DFT results

Compound; Symmetry; Case; Theory; Result
PrCrB4; Pbam; (100) surface, ending in B over B and PrCrB; DFT-r2SCAN; tensile surface stress averaged over directions 1.1 N/m
PuRh₃B₂; P6/mmm; -; DFT-r2SCAN; "nearest neighbours (Rh–B) 2.17 Å; nearest neighbours (Pu–Pu) 2.89 Å"